Simulation summary

amorphous InGaZnO4, O atom (bonded to 2 In and 1 Zn; to 2 In, 1 Ga and 1 Zn without the defect; 2.51 Å from the defect) at an O vacancy (charge +2; the missing O was bonded to 2 In and 2 Ga; nearest metals Ga at 2.2 Å, In at 2.3 Å, Ga at 2.3 Å, In at 2.7 Å and Zn at 3.0 Å) by DFT (r2SCAN) (remark: not checked against measurements; a learned potential made the glass; includes a lasting rearrangement of the glass; without the cell's charged background, about 0.2 eV higher per unit of positive charge; with the core hole its sign may differ) → initial-state chemical shift of the O 1s binding energy from its mean in the defect-free film -0.03 eV, initial-state contribution to the O 1s binding energy shift, referenced to the same atom with no defect present -0.29 eV